GGA-PBEsol run on AgVO3 (C2/m), on the lattice of AgTaO3 finished: median optical transition energy = 4.411 eV
r2SCAN+D3(BJ) run on PtSnTiSe6 (P3m1, no. 156), uniaxial [1-100] strain of -1% finished: median optical transition energy = 2.575 eV, strain energy = 0.842 meV/atom, uniaxial stress σ (positive in tension) = -1.150 GPa
TASK run on Ba3GeTe4 (P4/mmm, no. 123) finished: median optical transition energy = 3.650 eV
HSE06+BSE run on HgLiFrS2 (I-4m2, no. 119) finished: median optical transition energy = 5.695 eV
r2SCAN+D3(BJ) run on 4H-tin disulfide finished: median optical transition energy = 5.868 eV
rev-vdW-DF2 run on PbIn2F4 (I4/mmm, no. 139) finished: median optical transition energy = 4.136 eV
GGA-PBEsol run on B4BiAsSb2 (Amm2, no. 38), biaxially strained by +1.6% in the (001) plane finished: median optical transition energy = 4.389 eV, strain energy = 5.465 meV/atom, average in-plane normal stress (+ tensile, − compressive) = 3.252 GPa
r²SCAN run on BeNa2GeAs2 (P3m1, no. 156) finished: median optical transition energy = 3.786 eV
HSE run on BiZnMgSbN4 (Pc, no. 7) finished: median optical transition energy = 5.496 eV
HSE run on beta-tin monosulfide (Cmcm, no. 63), uniaxial [010] strain of +1.6% finished: median optical transition energy = 3.335 eV
GGA-PBEsol run on ordered FrNa0.5Li0.5Se (P-4m2, no. 115), uniaxial [100] strain of -1.5% finished: median optical transition energy = 5.191 eV, strain energy = 0.616 meV/atom, uniaxial stress σ (positive in tension) = -0.402 GPa
r²SCAN run on YAgF4 (P4/mmm, no. 123), with the lattice vectors of AgSbF4 finished: median optical transition energy = 11.98 eV
HSE run on Y2Sc2InN5 (C2) finished: median optical transition energy = 6.357 eV
DFT-LDA run on Kr (Fm-3m) finished: median optical transition energy = 12.19 eV
GGA-PBEsol run on Nb2Mg3O8 (C2/m, no. 12), uniaxial [100] strain of -3%, laterally clamped finished: median optical transition energy = 8.172 eV, strain energy = 7.922 meV/atom, uniaxial stress σ (positive in tension) = -6.822 GPa
GGA-PBEsol run on orthorhombic calcium zirconate, uniaxial [010] strain of +1.6% finished: median optical transition energy = 7.843 eV, strain energy = 2.281 meV/atom, uniaxial stress σ (positive in tension) = 3.791 GPa